Simulation summary

DFT-PBEsol gives ScSbSeTe2 [Cm] a mean Sc-site bond distance (CN = 6) of 2.862 Å.

PBE+D3(BJ) predicts that monoclinic H₃ScO₃ [P2₁/c, #14] has a mean Sc-site bond distance (CN = 6) of 2.126 Å.

DFT-PBEsol predicts that monoclinic InScO₃ [C2/m, #12] has a mean Sc-site bond distance (CN = 6) of 2.140 Å.

DFT-PBE gives GaScO3 [C2/m] a mean Sc-site bond distance (CN = 6) of 2.138 Å.

DFT (r2SCAN) gives Sn2Sc2Se5 [Cm] a mean Sc-site bond distance (CN = 6) of 2.785 Å.

DFT-PBE predicts that tetragonal La₂FeScO₆ [P4/mmm, #123] has a mean Sc-site bond distance (CN = 6) of 2.023 Å.

DFT-PBEsol predicts that monoclinic ScLuO₃ [P2₁/m, #11] has a mean Sc-site bond distance (CN = 6) of 2.169 Å.

DFT-PBE predicts that monoclinic LiScAs₂O₇ [C2, #5] has a mean Sc-site bond distance (CN = 6) of 2.110 Å.

DFT-PBE predicts that monoclinic Ge₃Sc₂Se₃Te₃ [C2/m, #12] has a mean Sc-site bond distance (CN = 6) of 2.868 Å.